[PBEsol] MoMn (Cmmm), (010) surface, 4.2 Å film: work function = 4.64 eV
[r2SCAN] Co₃Ni₂Si₁₀ (C2/m, #12), Fe-for-Co substitution (site 2 of 2), 1 in 6: density of states within about 0.4 eV of the Fermi level = 0.237 states/eV per atom
[PBE] CaEu(112̄0) surface (P6̄m2, #187), 5.8 Å film: surface energy = 0.50 J/m²
[PET-OMat-S (machine-learned potential)] K2WBr5Cl (I4mm) (remark: doubtful: the cell and its end members may not have kept one structure): energy of mixing from K2WCl6 and K2WBr6 in the Fm-3m structure = 1.304 meV/atom
[optB88-vdW] Si₂WZr(010) surface (Pmc2₁, #26), 5.0 Å film (remark: doubtful: it includes the strain energy of another functional's geometry): surface energy = 1.83 J/m²
[r2SCAN] Ir2P (Fm-3m): density of states within about 0.2 eV of the Fermi level = 0.273 states/eV per atom, mean Fermi velocity = 10.82 10⁵ m/s
[PBE+D3(BJ)] NbWS3Se (C2/m): formation energy = -0.95 eV per atom
[PBEsol] AuSb₂Sn₂(100) surface (Aea2, #41), 13.1 Å film: mean distance to the nearest neighbour = 2.753 Å, distance between the film's outermost nuclei = 12.01 Å, shortest distance between two atoms = 2.724 Å
[PBE] Pb₂SeTe(112̄0) surface (R3̄m, #166), 4.5 Å film: mean distance to the nearest neighbour = 2.912 Å, distance between the film's outermost nuclei = 2.421 Å, shortest distance between two atoms = 2.860 Å
[PBEsol] BaCa₂NSb (P4/mmm, #123): calculated gap between filled and empty levels = 0.000 eV
[LDA] SSn(010) surface (Pnma, #62), 10.0 Å film: ionization potential = 5.21 eV [expt.: SSn (Pnma): ionisation energy 4.71 eV (single crystal, 300 K, XPS)]
[PBEsol] rocksalt PbSe(001) surface, 15.4 Å film: ionization potential = 4.44 eV
[SevenNet-l3i5 (machine-learned potential)] CCrS(100) surface (Pmn2₁, #31), 4.3 Å film: surface energy = 0.81 J/m²
[PBE] GeSi₂Sn (R3m, #160): density of states within about 0.4 eV of the Fermi level = 0.092 states/eV per atom
[PBEsol] Mn₂Si₂Sm (I4/mmm, #139), under -3% of biaxial strain in the (001) plane (on the ordered crystal's own axes): lattice constant a = 3.762 Å, lattice constant c = 10.70 Å [expt.: unstrained Mn2Si2Sm (ThCr2Si2 type, I4/mmm): a = 3.99, c = 10.509 Å (polycrystal, X-ray diffraction)]
[vdW-DF-cx] NaS₄ScY₂(010) surface (C2/m, #12), 5.8 Å film: work function = 2.50 eV
[PBEsol] MgZn7O8 (P3m1), P substituting for O (site 7 of 8), 1 in 24: lattice constant a = 3.252 Å, lattice constant c = 21.08 Å, mean distance from the doped site to its 4 nearest neighbours = 2.258 Å, change in volume per atom = 2.346 %
[RPBE] Al₃In(0001) surface (P6₃/mmc, #194), 12.8 Å film: density of states within about 0.2 eV of the Fermi level = 0.457 states/eV per atom
[LDA] NbMoS4 (C2/m), sheet, 2 layers: cleavage energy = 0.36 J/m²
[PBEsol] Mg₂N₄SiSn (I4̄, #82), Bi-for-Mg substitution (site 1 of 2), 1 in 8 (remark: doubtful): net spin moment of the cell = 0.108 μB, largest spin moment on one atom = 0.024 μB
[r2SCAN] pyrite-type CdS₂, Cl-for-S substitution, 12.5% Cl (remark: doubtful: the moment doesn't fit the electron count, so bands are partly filled on this k-mesh): net spin moment of the cell = 0.826 μB, largest spin moment on one atom = 0.324 μB
[LDA] S₃SeSn₂ (Cm, #8), isolated sheet, 2 layers (remark: doubtful): ionization potential = 6.44 eV
[SevenNet-0 (machine-learned potential)] Al₂MgO₄ spinel, neutral Al monovacancy, 28-atom cell, from the pure elements: formation energy = 11.74 eV
[PBEsol] Ruddlesden-Popper Ba2SnO4 (I4/mmm), (001) surface, 6.6 Å film: surface energy = 0.53 J/m²